Computed values

Within LDA (VASP, on a learned potential's structure, mesh ang: 32), the Ru (10-11) grain boundary with O at interstitial site 1 is found to have a ΔE_seg per defect of -1.33 eV and a GB energy of -0.99 J/m2.